Computed values

When the (0 0 1) facet of ordered Zr0.5Ti0.5O2 in #13 (film thickness 12.7 Å) is calculated with PBE+U, the electron affinity (EA) is 3.54 eV.